Simulation summary

Crystal; Space group; System; Theory; Remark; Average DOS within approximately ±0.4 eV of the Fermi level [states/eV per atom]
Mg5Zn; R32, no. 155; neutral antisite magnesium on the zinc sublattice, calculated in a cell of 48 atoms; r2SCAN+D3(BJ); doubtful; 0.301